crystal; case; functional; remark; result
dangling bond of N3≡Ga• type near the Si₃N₄ interface with both polar faces of GaN; Ga-face GaN(0001)/Si₃N₄, interface no. 1, 0.6 Å on the GaN side; HSE06; "one site in one model; this method missed its lab check"; isotropic Ga-69 hyperfine coupling constant of the atom with the largest spin density, charge state 0 2450.0 MHz
N vacancy near the pseudomorphic Al₀.₂₅Ga₀.₇₅N/GaN(0001) interface; 3.6 Å into the GaN from interface 2 (N-face (000-1) GaN against Al₀.₂₅Ga₀.₇₅N), site bonded to 4 Ga; HSE06; "one site in one model; this method missed its lab check"; isotropic Ga-69 hyperfine coupling constant of the atom with the largest spin density, charge state 0 871.0 MHz
an N vacancy near the interface of Al2O3 on GaN(0001); 6.1 Å into the GaN from interface 2, the N face, (000-1), of GaN against Al2O3, at a site bonded to 4 Ga; HSE06; "one site in one model; this method missed its lab check"; isotropic Ga-69 hyperfine coupling constant of the atom with the largest spin density, charge state 0 847.1 MHz
Ga dangling bond (backed by three N) with added H near the interface of Al2O3 on Al0.25Ga0.75N(0001); Ga-face Al₀.₂₅Ga₀.₇₅N(0001)/Al₂O₃, interface no. 1, 0.8 Å on the Al₀.₂₅Ga₀.₇₅N side; HSE06; "one site in one model; the passivant doesn't stay bonded at the defect; the defect moves or rebonds away from this site; this method missed its lab check"; isotropic Ga-69 hyperfine coupling constant of the atom with the largest spin density, charge state +1 1566.3 MHz